compound; symmetry; system; method; remark; result
CoAu3Sn4; P-3m1, no. 164; -; PBEsol+DMFT; -; "largest lasting moment of a d shell in the paramagnet 0.189 μB; largest instantaneous moment of a d shell 1.392 μB; mass enhancement of the quasiparticles 1.204"
MnP2; P6/mmm, no. 191; -; r²SCAN+SOC; not the ground state; magnetic moment 0.01 μB/atom
Cd2Pb4I11Br; Pm, no. 6; -; vdW-DF-C09; -; hole mass (harmonic mean over directions) 0.769 m_e
Cd6SSeTe4; P3m1; -; Stillinger-Weber (force field); -; "elastic constant C44 21.48 GPa; Poisson's ratio (Hill average) 0.286; longitudinal speed of sound in a polycrystal 3.691 km/s; transverse speed of sound in a polycrystal 2.021 km/s; elastic Debye temperature 213.0 K"
SrHfSn2O6; F-43m; -; r2SCAN meta-GGA; -; volume 13.7 Å³/atom
monoclinic HfO2; P21/c; -; mBJ; -; electron effective mass 1.40 m_e
TlTe2; C2/m, no. 12; -; WC; -; volume 33.1 Å³/atom
Sr2YInTe4; P2/m, no. 10; -; HSE06 hybrid DFT; -; formation energy -1.48 eV/atom
TaNbCN; P21/m, no. 11; -; DFT (PBEsol); -; "density of states within about 0.4 eV of the Fermi level 0.321 states/eV per atom; energy relative to the C2/m order -1.035 meV/atom"
Ag2NiGeSe4; I-4; spins alternating (110) planes; OFR2; -; calculated band gap 0.00 eV
ZrPtGe; Pnma; +1% biaxial strain in the (001) plane; DFT (PBEsol); -; calculated band gap 0.00 eV
Al3Ga3S6TeSe2; Cm, no. 8; ε_biax = +3% in the (001) plane; r²SCANh; -; calculated smallest direct gap 1.690 eV
CaHgAs; P63/mmc; -; DFT (PBEsol); -; density of states within about 0.2 eV of the Fermi level 0.418 states/eV per atom
CaAg2GeS4; I-42m, no. 121; -; vdW-DF3-opt1; -; density of states within about 0.2 eV of the Fermi level 0.015 states/eV per atom
Y2NbCu6; P6/mmm, no. 191; -; PET-OMat-S (machine-learned potential); -; lowest optical phonon at the zone centre (negative if imaginary) 90.16 cm⁻¹
LaMnAl6; P4/mmm; spins ferromagnetic; DFT-LDA; -; calculated band gap 0.00 eV